With GGA-PBEsol, we obtain for ZrNbCO (P4/mmm) (on the lattice of ZrNbCN) a density of states within about 0.2 eV of the Fermi level of 0.384 states/eV per atom, a mean Fermi velocity of 7.525 10⁵ m/s, a Drude plasma energy (mean over directions) of 7.293 eV, a Drude plasma energy (in the basal plane) of 8.127 eV, a Drude plasma energy (along c) of 5.240 eV and a resistivity times mean free path, ρλ (mean over directions) of 7.364 10⁻¹⁶ Ω m². Calculations on VAu (P4/mmm, tetragonal) (with the lattice vectors of VPt) with GGA-PBEsol yield a density of states within about 0.2 eV of the Fermi level of 1.225 states/eV per atom, a mean Fermi velocity of 3.495 10⁵ m/s, a Drude plasma energy (mean over directions) of 6.097 eV, a Drude plasma energy (in the basal plane) of 6.471 eV, a Drude plasma energy (along c) of 5.271 eV and a resistivity times mean free path, ρλ (mean over directions) of 5.582 10⁻¹⁶ Ω m². With rev-vdW-DF2, we obtain for CsCl-type ruthenium monoaluminide (-4.5% strain along [111], no Poisson relaxation) a density of states within about 0.2 eV of the Fermi level of 0.740 states/eV per atom, a mean Fermi velocity of 5.844 10⁵ m/s, an energy relative to the unstrained cell of 36.75 meV/atom and a uniaxial stress, positive in tension of -20.89 GPa. Calculations on SnTe (Pnma) (at 2 GPa) with rVV10 yield a density of states within about 0.2 eV of the Fermi level of 0.030 states/eV per atom. Calculations on SrMgAgAl2 (Imm2) with TPSS yield a density of states within about 0.2 eV of the Fermi level of 0.507 states/eV per atom. With GGA-PBEsol, we obtain for Ru3Pt2Ni (P4/mmm) (+1.5% biaxial strain in the (100) plane, other dimensions held) a density of states within about 0.2 eV of the Fermi level of 1.388 states/eV per atom, an energy relative to the unstrained cell of 12.78 meV/atom and a mean in-plane stress, positive in tension of 9.639 GPa. Calculations on Mn2PtB2 (Cmmm) with HSE06 yield a density of states within about 0.2 eV of the Fermi level of 0.214 states/eV per atom, a spin polarisation near the Fermi level of 12.80 % and a largest spin moment on one atom of 4.023 μB. With HSE06+D3(BJ), we obtain for zirconium(IV) telluride (ZrTe2) (R-3m, rhombohedral) a density of states within about 0.2 eV of the Fermi level of 0.203 states/eV per atom and a mean Fermi velocity of 5.889 10⁵ m/s. Calculations on TiWCrC3 (P3m1) with GGA-PBEsol yield a density of states within about 0.2 eV of the Fermi level of 0.553 states/eV per atom, a spin polarisation near the Fermi level of 30.09 %, a shear modulus (Hill average) of 176.4 GPa, a Young's modulus (Hill average) of 442.3 GPa, an elastic constant C11 of 527.9 GPa and an elastic constant C12 of 172.7 GPa. Calculations on V4AuAlC2 (P-6m2) with WC yield a density of states within about 0.2 eV of the Fermi level of 0.493 states/eV per atom. Calculations on Ta2Pd (I4/mcm, tetragonal) (with the lattice vectors of Ta2Ni) with r2SCAN+rVV10 yield a density of states within about 0.2 eV of the Fermi level of 0.848 states/eV per atom. With HSE06, we obtain for Ca3MgO (Pm-3m, cubic) a density of states within about 0.2 eV of the Fermi level of 0.364 states/eV per atom. With mBEEF, we obtain for YFe2GeSi (I4mm, tetragonal) (under biaxial strain of +0.75% in the (001) plane) (remark: doubtful: it relaxed to a cell whose proportions differ from the given one's by over 8%) a density of states within about 0.2 eV of the Fermi level of 0.306 states/eV per atom, a spin polarisation near the Fermi level of 5.89 %, a largest spin moment on one atom of 2.609 μB, an energy relative to the unstrained cell of 0.711 meV/atom and a mean in-plane stress, positive in tension of 1.490 GPa. With HISS, we obtain for SrMgAl4 (P6/mmm) (-1% uniaxial strain along [11-20]) a density of states within about 0.2 eV of the Fermi level of 0.378 states/eV per atom. Calculations on scandium monosilicide (ScSi) (Pnma, orthorhombic) with rev-vdW-DF2 yield a density of states within about 0.2 eV of the Fermi level of 0.505 states/eV per atom. With SOGGA, we obtain for CuIn (P6/mmm, hexagonal) a density of states within about 0.2 eV of the Fermi level of 0.330 states/eV per atom.